[r²SCAN] Ta₃Ge (No. 86), at 600 K (remark: metallic, and in good metals electrons carry most of the heat; the lattice part leaves out scattering by electrons, so may be too high): a-axis phonon thermal conductivity κph = 3.3 W m⁻¹ K⁻¹, lattice thermal conductivity along the b axis = 3.3 W m⁻¹ K⁻¹, κph ∥ c = 4.0 W m⁻¹ K⁻¹
[r²SCAN] HfZr₃C₄ (No. 221): density of states at the Fermi level with spin-orbit coupling = 0.12 per eV per atom, SOC-corrected cohesive energy = 7.68 eV atom⁻¹
[r²SCAN] LuBiO₃ (No. 62): V/N = 14.4 Å³ per atom
[r2SCAN+SOC] Ag₂MgTiSe₄ (No. 82) (remark: The undoped crystal's own electrons and holes change the coefficient by 10 μV/K or more up to 10¹⁸ per cm³ at 900 K, and the second set's often at heavier doping and lower temperature too. Those values hang on the gap, and on giving electrons and holes the same relaxation time. r2SCAN usually makes a gap too narrow. HSE06 gives these bands a gap of 2.02 eV): relaxation-time-normalized electrical conductivity of the undoped crystal at 600 K = 2.7e-05 ×10¹⁸ per Ω m s, relaxation-time-normalized electrical conductivity of the undoped crystal at 900 K = 0.0035 ×10¹⁸ per Ω m s
[r2SCAN+U] CuMn₂(PO₄)₂ (No. 2): square root of the per-axis mean-square displacement (MSD) of Cu at 0 K = 0.042 angstrom, square root of the per-axis mean-square displacement (MSD) of Mn at 0 K = 0.045 angstrom, square root of the per-axis mean-square displacement (MSD) of P at 0 K = 0.041 angstrom, square root of the per-axis mean-square displacement (MSD) of O at 0 K = 0.058 angstrom
[r²SCAN] SrSi₇P₁₀ (No. 1), at 600 K: cubic anharmonic force as a percentage of the harmonic force at classical thermal displacements = 21, 4ph percentage of the scattering rate of heat-carrying modes = 21, percent of lattice heat conduction due to interband phonon tunneling = 33
[r2SCAN+rVV10] Tl₃VS₄ (No. 217): enthalpy of formation = -0.72 eV atom⁻¹
[HSE06+SOC] Ba₃Ag₂Te₄ (No. 12): ni(900 K) = 1e+15 per cm³